Calculated properties

La2Ti2SiO9 (C2/m), neutral La vacancy (7-fold site), 28-atom cell | r2SCAN+rVV10 | net spin magnetisation per cell: 3 Bohr magnetons | highest spin magnetic moment among all atomic sites: 0.676 Bohr magnetons